Computed values

r2SCAN meta-GGA predicts that Mg$_{17}$IrAl$_{11}$ in Cm has an atomic volume of 19.2 Å³/atom.
r2SCAN+rVV10 predicts that AgIn4SnSe8 in R3m has an atomic volume of 26.5 Å³/atom.
r2SCAN meta-GGA predicts that Ba2RhAu in Amm2 has an atomic volume of 30.9 Å³/atom.
r2SCAN+rVV10 predicts that Ir$_{4}$InBi$_{12}$ in Im$\bar{3}$ has an atomic volume of 27.1 Å³/atom.
r2SCAN meta-GGA gives Ca$_{2}$PdSi$_{3}$ in Fmmm an atomic volume of 20.8 Å³/atom.
r2SCAN meta-GGA gives HfZr$_{2}$TiN in P4/mmm an atomic volume of 17.5 Å³/atom.
r2SCAN meta-GGA predicts that NiRh$_{4}$Zn$_{2}$Sn in P4/mmm has an atomic volume of 13.9 Å³/atom.
r2SCAN meta-GGA gives Ni$_{5}$Zn$_{2}$As in I4/mmm an atomic volume of 11.4 Å³/atom.